Calculations on CaO2 (space group Pa-3) with DFT-PBEsol yield a low-frequency dielectric constant of 10.3.
With DFT-PBEsol, we obtain for Ca3PBr3 (space group Pm-3m) (-1.5% uniaxial strain parallel to [001]) a low-frequency dielectric constant of 11.3.
Calculations on RbK2NaBr4 (space group P2/m) ((001)-plane biaxial strain: -1.5%) with DFT-r2SCAN yield a low-frequency dielectric constant of 6.3.
Calculations on CsK3H4 (space group I4/mmm) (at a pressure of 1.5 GPa) with DFT-r2SCAN yield a low-frequency dielectric constant of 9.0.